Calculated properties

| Formula | Case | Method | Remark | Result |
|---|---|---|---|---|
| reaction MoO(OH)Br2* + H* → MoOBr2* + H2O* on Si-terminated Mo3Si(110) | - | optB88-vdW//rev-vdW-DF2 | the same calculation in rev-vdW-DF2 missed its lab check | reaction barrier referenced to the separately adsorbed reactants 1.55 eV |
| fluorinated α-phase Al2O3(0001) with 15.3 F per square nanometre | reaction Al* + 3 F* + HI(g) → Al vacancy + AlF2I(g) + HF(g) at a top Al atom (originally bonded to 3 O and 3 F), surface area of 1.37 nm² per cell | r²SCAN+rVV10 | this method missed its lab check on which materials etch | overall ΔE per removed atom 5.18 eV |
| the fcc Cu(111) / L12 Al3Sc(111) junction | listed from the bottom up, matched at 16:3 surface cells, strained by up to 0.5%, each crystal's close-packed rows turned from the last one's by 30° | r²SCAN | this method missed its lab check; an idealized interface | work of adhesion of Al3Sc on Cu 2.57 J/m^2 |
| bare anatase TiO2(101) | etch step *Ti + *OH + HCl(g) → *Ti-Cl + H2O(g) (HCl turning OH into H2O; once the site has reacted with 1 HCl), 1.16 nm² cell | ωB97M-V//r²SCAN+rVV10 | not checked against measurements | adsorption energy of the reactant in the initial state, negative when bound -0.64 eV; reaction energy from the separated reactants to the separated products 0.09 eV; reaction energy before product desorption, relative to the separated reactants -0.61 eV; energy of the desorbed gaseous product relative to its adsorbed state 0.70 eV |
| Al at the CSL interface of Cu(111) with two graphene layers | substituting on the most open Cu site, one solute atom per 0.66 nm², matched at 12:13 surface cells, rotated by 16.1°, graphene strained by -1.5% and -1.5% | r²SCAN+rVV10 | not checked against measurements; an idealized interface, with no sites tried inside the graphene | ΔE_seg (bulk Cu substitutional reference, negative = exothermic segregation) -0.08 eV |
| bare (100)-oriented TiN relative to amorphous Si3N4 with surface group densities of 4.3 nm⁻² for NH2 and 4.3 nm⁻² for NH | initial uptake of bis(cyclopentadienyl)ruthenium after the inhibitor butanal (100 Pa; a layer with a one-molecule gap in each cell wherever it stays), p_precursor = 10 Pa | transition-state theory on rev-vdW-DF2//r²SCAN+rVV10 (no better than guessing on published processes) | this method missed its lab check on sticking probabilities; first steps on ideal surfaces, not a film's selectivity; one patch of a glass that a learned potential made; the limits are for a further step that takes 1 s or no time; the slab has a lower form; this approach missed its lab check on selectivity; uptake on TiN(100) is rough | lower limit of log10(uptake rate on TiN(100) / uptake rate on Si3N4) at 150 °C -16.6; lower limit of log10(uptake rate on TiN(100) / uptake rate on Si3N4) at 250 °C -13.3; lower limit of log10(uptake rate on TiN(100) / uptake rate on Si3N4) at 350 °C -12.3; log10(r_TiN(100)/r_Si3N4) upper bound (150 °C) -12.9; log10(r_TiN(100)/r_Si3N4) upper bound (250 °C) -10.1; log10(r_TiN(100)/r_Si3N4) upper bound (350 °C) -8.3 |
| gas-phase dissociation c-C3F6 → C3F5 (SMILES F[C]1C(F)(F)C1(F)F) + F | parent molecule: hexafluorocyclopropane | CCSD(T)//ωB97X-D3(BJ) | not checked against measurements | BDE(0 K) 5.00 eV |
| Ge•(Si₂Ge) dangling bond near the relaxed Si0.5Ge0.5(001)/SiO2 boundary | 0.5 Å from interface 2 on the Si0.5Ge0.5 side | HSE | one site in one model | M_tot (spin) for charge state 0 1 Bohr magnetons; minimum bond length at the Ge atom (Ge–Si bond), charge state 0 2.361 Å; IAO partial charge on Ge (charge state 0) -0.08 e; peak single-atom spin from Hirshfeld population analysis, on Ge, in the 0 charge state 0.59 Bohr magnetons |